DFT results

Q: What does RPBE//rev-vdW-DF2 give for Sc(CH3NC(CH3)NCH2) adsorbed on Al/Sc-terminated Al3Sc(111) (remark: the same calculation in rev-vdW-DF2 missed its lab check)?
A: The ΔE$_f$ [Sc(s), CH$_4$(g), NH$_3$(g), H$_2$(g) reference] is 4.46 eV.

Task: estimate the optB88-vdW//rev-vdW-DF2 result for CN on Pt(111) (remark: the same calculation in rev-vdW-DF2 missed its lab check).
Answer: formation energy w.r.t. CH$_4$(g) + NH$_3$(g) + H$_2$(g) 2.63 eV

Task: estimate the optB88-vdW//rev-vdW-DF2 result for Ir(acac)(CO) adsorbed on Ir(111) (acac: acetylacetonate) (remark: the same calculation in rev-vdW-DF2 missed its lab check).
Answer: ΔE$_f$ [Ir(s), CH$_4$(g), H$_2$O(g), H$_2$(g) reference] 5.74 eV

Q: What does HISS give for the O-site N dopant in a-InGaZnO$_4$ (at an O site originally bonded to Ga at 1.85 Å, Zn at 2.05 Å, In at 2.16 Å, In at 2.55 Å, Fermi level at the conduction band minimum, against ½N2 and ½O2) (remark: a learned potential made the glass; not checked against measurements, and a related check on crystals missed; a single hole may be bound too weakly; one site in one model)?
A: The charged-state formation energy (q = 0) is 4.71 eV.

Task: estimate the DD-PBE0 result for interstitial F in amorphous In-Ga-Zn oxide (In:Ga:Zn = 1:3:6) (at a site where it rests at charge -1 as a fluoride ion, with F bonded to Zn at 2.00 Å, Zn at 2.14 Å, Zn at 2.30 Å, Fermi level at the conduction band minimum, against ½F2) (remark: a learned potential made the glass; not checked against measurements; one site in one model).
Answer: charged-state formation energy (q = -1) -4.00 eV

Task: estimate the RPBE//rev-vdW-DF2 result for SiN adsorbed on Si-terminated NiSi2(111) (remark: the same calculation in rev-vdW-DF2 missed its lab check).
Answer: formation energy w.r.t. NH$_3$(g) + SiH$_4$(g) + H$_2$(g) 1.13 eV

Task: estimate the r²SCAN+rVV10//rev-vdW-DF2 result for CH$_3$C(CH)CH$_2$_ad on N-term. ε-TaN(10-11) (remark: the same calculation in rev-vdW-DF2 missed its lab check).
Answer: reaction energy of formation from gaseous CH$_4$ and gaseous H$_2$ 2.10 eV

Task: estimate the RPBE//rev-vdW-DF2 result for surface-bound CCCHCCF on aluminum-terminated θ-CuAl$_2$(001) (remark: the same calculation in rev-vdW-DF2 missed its lab check).
Answer: formation energy w.r.t. CH$_4$(g) + HF(g) + H$_2$(g) 9.06 eV

Task: estimate the HISS result for O interstitial in amorphous In-Ga-Zn-O (In:Ga:Zn = 2:1:3) (at a site where it rests at charge 0 as a peroxide ion, with O bonded to Zn at 1.95 Å, Zn at 2.13 Å, In at 2.24 Å, and O bonded to Zn at 2.02 Å, Ga at 2.16 Å, Zn at 2.47 Å, Fermi level at the conduction band minimum, against ½O2) (remark: a learned potential made the glass; not checked against measurements, and a related check on crystals missed; one site in one model; includes a lasting rearrangement of the glass).
Answer: charged-state formation energy (q = -2) -1.13 eV

Task: estimate the rev-vdW-DF2 result for SiC adsorbed on Si-terminated TaSi2(10-12) (remark: this method missed its lab check).
Answer: formation energy w.r.t. CH$_4$(g) + SiH$_4$(g) + H$_2$(g) 0.57 eV

Task: estimate the rev-vdW-DF2 result for the SiH$_2$Cl adsorbate on the Si termination of TiSi$_2$(111) (C54 structure) with an existing titanium adlayer of 17.6 atoms nm⁻² (1.36 nm² cell) (remark: this method missed its lab check on clean surfaces; the program warned about an electronic state; an adsorbed state may be short-lived).
Answer: formation energy w.r.t. SiH$_4$(g) + HCl(g) + H$_2$(g) -3.48 eV and coverage-induced change in adsorption energy from the clean surface (positive if weaker) -2.13 eV

Q: What does HISS give for interstitial H near the interface of SiO2 on GaN(1-100) (5.7 Å into the GaN from interface 1, bonded to 1 Ga + 1 N at charge +1, bonded to 3 Ga at charge -1, Fermi level at the VBM of GaN, against H2 molecules) (remark: one site in one model; not checked against measurements)?
A: The ΔH$_f$ (q = +1) is -1.01 eV and the ΔH$_f$ (q = -1) is 5.42 eV.

Q: What does optB88-vdW//rev-vdW-DF2 give for Ru(Me-amd)(CO)2 adsorbed on Al-terminated RuAl(100) (Me-amd: N,N'-dimethylacetamidinate) (remark: the same calculation in rev-vdW-DF2 missed its lab check; some starts fell apart, so it may be short-lived)?
A: The formation energy w.r.t. Ru(s) + CH$_4$(g) + NH$_3$(g) + H$_2$O(g) + H$_2$(g) is 4.85 eV.

Task: estimate the DD-PBE0 result for interstitial Cl in amorphous In-Ga-O with an In/Ga atomic ratio of 2/1 (mean over sites, Fermi level at the conduction band minimum, against ½Cl2) (remark: a learned potential made the glass; not checked against measurements).
Answer: charged-state formation energy (q = -1) -0.65 eV

Task: estimate the r²SCAN+rVV10//rev-vdW-DF2 result for Al(acac)Cl adsorbed on Al/Ir-terminated IrAl(110) (acac: acetylacetonate) (remark: the same calculation in rev-vdW-DF2 missed its lab check).
Answer: formation energy w.r.t. Al(s) + CH$_4$(g) + H$_2$O(g) + HCl(g) + H$_2$(g) 0.27 eV

Q: What does RPBE//rev-vdW-DF2 give for CHCHCHCHC on Mo(321) (remark: the same calculation in rev-vdW-DF2 missed its lab check)?
A: The reaction energy of formation from gaseous CH$_4$ and gaseous H$_2$ is 5.14 eV.

Task: estimate the optB88-vdW//rev-vdW-DF2 result for ring-C6 adsorbed on Si-terminated NbSi2(10-12) (ring-C6: a ring of bare carbon atoms) (remark: the same calculation in rev-vdW-DF2 missed its lab check; the surface itself rearranges).
Answer: reaction energy of formation from gaseous CH$_4$ and gaseous H$_2$ 9.74 eV

Task: estimate the RPBE//rev-vdW-DF2 result for CH$_3$C(CH)O* on the Si-terminated RhSi(011) surface (MnP structure type, axes b < a < c) (remark: the same calculation in rev-vdW-DF2 missed its lab check).
Answer: formation energy w.r.t. CH$_4$(g) + H$_2$O(g) + H$_2$(g) 3.14 eV

Task: estimate the DD-PBE0 result for interstitial F in amorphous In-Ga-Zn oxide (In:Ga:Zn = 2:1:1) (at a site where it rests at charge -1 as a fluoride ion, with F bonded to Zn at 2.02 Å, In at 2.13 Å, Fermi level at the conduction band minimum, against ½F2) (remark: a learned potential made the glass; not checked against measurements; one site in one model; includes a lasting rearrangement of the glass).
Answer: charged-state formation energy (q = -1) -3.17 eV

Task: estimate the HISS result for O interstitial defect in amorphous In$_2$O$_3$ (at a site where it rests at charge 0 as a peroxide ion, with O bonded to In at 2.13 Å, and O bonded to In at 2.11 Å, In at 2.17 Å, Fermi level at the conduction band minimum, against ½O2) (remark: a learned potential made the glass; not checked against measurements, and a related check on crystals missed; a single hole may be bound too weakly; one site in one model; includes a lasting rearrangement of the glass).
Answer: charged-state formation energy (q = -1) 0.34 eV

Q: What does HISS give for an interstitial N2 molecule in amorphous In-Zn oxide (In:Zn = 1:2) (at a site beside a void where it rests at charge 0 as an N2 molecule, with N bonded to no metal, and N bonded to Zn at 2.29 Å, Fermi level at the conduction band minimum, against N2 gas) (remark: a learned potential made the glass; not checked against measurements; without dispersion; one site in one model)?
A: The charged-state formation energy (q = 0) is 2.67 eV.

Q: What does HSE06 give for amorphous indium gallium oxide (3:1 In:Ga) with one O replaced by N (at an O site originally bonded to Ga at 1.81 Å, Ga at 1.99 Å, In at 2.10 Å, Fermi level at the conduction band minimum, against ½N2 and ½O2) (remark: a learned potential made the glass; not checked against measurements, and a related check on crystals missed; a single hole may be bound too weakly; one site in one model)?
A: The charged-state formation energy (q = 0) is 4.70 eV.

Q: What does rev-vdW-DF2 give for CCHCHCHC(C)CHC adsorbed on Ru(0001) already carrying 2.0 CN adsorbates per square nanometre (1.02 nm² cell) (remark: this method missed its lab check on clean surfaces)?
A: The reaction energy of formation from gaseous CH$_4$ and gaseous H$_2$ is 7.48 eV and the coverage-induced change in adsorption energy from the clean surface (positive if weaker) is 0.13 eV.

Task: estimate the RPBE//rev-vdW-DF2 result for Mo(NH3) adsorbed on Mo/N-terminated β-Mo2N(001) (remark: the same calculation in rev-vdW-DF2 missed its lab check).
Answer: formation energy with respect to solid Mo and gas-phase NH$_3$ 1.12 eV